First-principles data

According to r2SCAN+rVV10, a neutral Si atom on P's site in GaP(001)-2×2:H (one H on each dimer, 1.18 nm² cell) (remark: this method missed its lab check) has a segregation energy from the ninth atomic layer to the top atomic layer (a covered site) (negative if favourable) of -0.98 eV, a segregation energy from the ninth atomic layer to the top atomic layer (a threefold site next to one anion) (negative if favourable) of -0.70 eV, a segregation energy from the ninth to the third atomic layer (negative if favorable) of -0.53 eV, a ΔE(9→5) for segregation between atomic layers (negative if favourable) of -0.01 eV and a ΔE_seg, 9th → 7th atomic layer (< 0 if favourable) of -0.07 eV.